Calculated properties

Formula & Case & Method & Remark & Result \\
\hline
bare amorphous HfO2 & reaction Ru(tmm)(CO)3 → RuC7H6O3* (in which its C bonds to the surface's O; Ru(tmm)(CO)3 = tricarbonyl(trimethylenemethane)ruthenium), 1.19 nm² cell, gas at 10 Pa & transition-state theory on HSE06-D3(BJ)//r²SCAN+rVV10 & r2SCAN+rVV10 missed its lab check on sticking probabilities; one patch of a glass that a learned potential made; the adsorbed molecule has a nearly broken bond; the product can fall back, so it assumes a further step that takes 1 s & log10 of the net rate per site in s⁻¹ at 150 °C, ignoring competing reactions 1.6; log10 of the net rate per site in s⁻¹ at 250 °C, ignoring competing reactions -1.6; log10 of the net rate per site in s⁻¹ at 350 °C, ignoring competing reactions -3.8; log10 of the net rate per site in s⁻¹ at 450 °C, ignoring competing reactions -5.4 \\
β-Si3N4(0001) with 6.0 OH and 6.0 NH per nm², carrying the product of O-H* + Ru(EtCp)(dmpd) → O-Ru(EtCp)* + Hdmpd & reaction Ru(EtCp)* + H2 → RuH* + EtCpH, 1.50 nm² surface unit cell & rev-vdW-DF2//r²SCAN+rVV10 & not checked against measurements; a structure isn't fully relaxed; the reference surface relaxed to a lower form; the slab has a lower form & ΔE, separated reactants → separated products 3.64 eV; reaction energy for desorption of the gaseous product 3.50 eV \\
methylated amorphous SiO2 (a model of SiOCH), with 2.8 Si-CH3 and 1.4 OH per nm² & reaction O-H* + Cu(hfac)2 → O-Cu(hfac)* + Hhfac (Cu(hfac)2 = bis(hexafluoroacetylacetonato)copper) at a full inhibitor layer of (dimethylamino)trimethylsilane (bound by SiMe3(NMe2) + H* → SiC3H9* + C2H7N; 0.7 per nm²), 1.45 nm² cell, gas at 10 Pa & transition-state theory on HSE06-D3(BJ)//r²SCAN+rVV10 & not checked against measurements; crowded by its periodic images; no saddle was found; one patch of a glass that a learned potential made; the products lie above the transition state; the slab may have a lower form; with estimated vibrations & log10 of the net rate per site in s⁻¹ at 150 °C, ignoring competing reactions -10.2; log10 of the net rate per site in s⁻¹ at 250 °C, ignoring competing reactions -7.7; log10 of the net rate per site in s⁻¹ at 350 °C, ignoring competing reactions -6.0 \\
bare TiN(100) & bis(cyclopentadienyl)cobalt adsorbed, 1.16 nm² cell & r²SCAN+rVV10 & - & nearest-neighbor distance from the molecule's C to surface Ti 2.74 Å; maximum Co-C bond elongation upon adsorption 4 %; adsorbate net charge from Bader analysis -0.26 e \\
a-Al2O3 with 7.2 F/nm² & reaction Ru(tmm)(CO)3 → Ru(tmm)(CO)2* + CO (Ru(tmm)(CO)3 = tricarbonyl(trimethylenemethane)ruthenium) at a full inhibitor layer of (dimethylamino)trimethylsilane (bound by SiMe3(NMe2) → SiMe3(NMe2)*; 0.9 per nm²), 1.11 nm² supercell, gas pressure 10 Pa & transition-state theory on ωB97M-V//r²SCAN+rVV10 & not checked against measurements; one patch of a glass that a learned potential made; the slab has a lower form; with estimated vibrations & log10 of the net rate per site in s⁻¹ at 150 °C, ignoring competing reactions -9.1; log10 of the net rate per site in s⁻¹ at 250 °C, ignoring competing reactions -7.3; log10 of the net rate per site in s⁻¹ at 350 °C, ignoring competing reactions -6.1 \\
bare tungsten(110) & reaction Hf(NMe2)4 → C8H23HfN4* + H* (by C-H scission; Hf(NMe2)4 = tetrakis(dimethylamido)hafnium) at a full inhibitor layer of (dimethylamino)dimethyl(3,3,3-trifluoropropyl)silane (bound by SiMe2(C2H4CF3)(NMe2) → SiC6H13NF3* + CH3*; 1.3 per nm²), 1.48 nm² supercell, gas pressure 10 Pa & transition-state theory on r²SCAN+rVV10 & not checked against measurements; an unconfirmed saddle; assumes that the H is carried off; the inhibitors move aside, over an unknown barrier; with estimated vibrations & log10 of the net rate per site in s⁻¹ at 150 °C, ignoring competing reactions 1.0; log10 of the net rate per site in s⁻¹ at 250 °C, ignoring competing reactions -0.5; log10 of the net rate per site in s⁻¹ at 350 °C, ignoring competing reactions -1.5 \\
hydroxylated wz-ZnO(0001) slab with a bridging OH surface density of 5.6 nm⁻² & reaction [C6H6N]* + HfCl4 → Cl* + [C6H6N]HfCl3 at a full inhibitor layer of aniline (bound by aniline + OH* → C6H6N* + H2O; 4.9 per nm²), less one molecule per cell,, 1.44 nm² surface unit cell & HSE06-D3(BJ)//r²SCAN+rVV10 & not checked against measurements; the polar slab has an unscreened field & ΔE, separated reactants → separated products 0.47 eV \\
bare copper(111) & reaction Ru(tmm)(CO)3 → Ru(tmm)(CO)2* + CO* (Ru(tmm)(CO)3 = tricarbonyl(trimethylenemethane)ruthenium) at a full inhibitor layer of 1,3-diisopropylimidazol-2-ylidene (bound by IiPr → IiPr*; 1.3 per nm²), 1.48 nm² supercell, gas pressure 10 Pa & transition-state theory on rev-vdW-DF2//r²SCAN+rVV10 & not checked against measurements; from a constrained structure, not a true saddle; the inhibitors move aside, over an unknown barrier; the top may be a constrained point on the way into the layer; with estimated vibrations & Arrhenius activation energy for reaction from the adsorbed state (250 °C) 1.15 eV; log10 of the rate constant from the adsorbed state in s⁻¹ at 250 °C 1.0; common logarithm of the rate coefficient for the reverse process (per second) at 250 °C 3.3; log10 of the one-way (forward) rate per site in s⁻¹ at 250 °C, with no reverse reaction -9.6 \\
(0001) surface of wurtzite CoO bearing 5.7 bridging OH groups per square nanometre, representing cobalt native oxide & reaction Ru(tmm)(CO)3 → C7H5O3Ru* + H* (by C-H scission; Ru(tmm)(CO)3 = tricarbonyl(trimethylenemethane)ruthenium) at a full inhibitor layer of butanethiol (bound by BuSH + OH* → C4H9S* + H2O; 5.7 per nm²), 1.40 nm² supercell, gas pressure 10 Pa & transition-state theory on r²SCAN+rVV10 & not checked against measurements; a structure isn't fully relaxed; from a constrained structure, not a true saddle; with estimated vibrations & log10 of the attempt frequency for reaction from the adsorbed state in s⁻¹ at 250 °C 12.9; log10 of the rate constant from the adsorbed state in s⁻¹ at 250 °C -48.6 \\
disordered RuO2 layer on Ru(0001), with 3.8 OH per nm² (a model of ruthenium's native oxide) & reaction Ru(EtCp)2 → C14H17Ru* + H* (by C-H scission; Ru(EtCp)2 = bis(ethylcyclopentadienyl)ruthenium) at a full inhibitor layer of butanethiol (bound by BuSH + OH* → C4H9S* + H2O; 3.8 per nm²), less one molecule per cell,, 1.57 nm² surface unit cell & r²SCAN+rVV10 & an unconfirmed saddle; its electronic state is in doubt; one patch of a glass that a learned potential made; the reference layer relaxed to a lower form & interatomic distance between the reacting hydrogen and oxygen atoms at the transition state 1.14 Å; interatomic distance between the reacting carbon and hydrogen atoms at the transition state 1.53 Å; interatomic distance between the reacting carbon and ruthenium atoms at the transition state 2.48 Å \\
bare Mo(110) & reaction Ru(acac)2(CO)2 → C12H13O6Ru* + H* (by C-H scission; Ru(acac)2(CO)2 = bis(acetylacetonato)dicarbonylruthenium), 1.54 nm² cell, gas at 10 Pa & transition-state theory on r²SCAN+rVV10 & this method missed its lab check on sticking probabilities; a lower path may exist; the adsorbed molecule has a nearly broken bond; with estimated vibrations & Arrhenius activation energy for reaction from the adsorbed state (250 °C) 0.46 eV; log10 of the attempt frequency for reaction from the adsorbed state in s⁻¹ at 250 °C 11.9; log10 of the rate constant from the adsorbed state in s⁻¹ at 250 °C 7.5 \\
clean distorted cubic-phase TaN(100) & reaction HfCpCl3 → Hf(C5H5)Cl2* + Cl* (HfCpCl3 = trichloro(cyclopentadienyl)hafnium), 1.54 nm² surface unit cell & r²SCAN+rVV10 & this method missed its lab check on barriers; a structure isn't fully relaxed; its electronic state is in doubt; the ideal slab's distortion is peculiar to this cell & activation barrier relative to the adsorbed state 1.09 eV \\